Computed values

formula, symmetry, theory, remark, formation energy referenced to the P63/mmc phases of CsMgCl3 and TlMgCl3 [meV atom⁻¹]
CsTlMg2Cl6, P-6m2, PBE, doubtful: it includes the strain energy of another functional's geometry, 4.041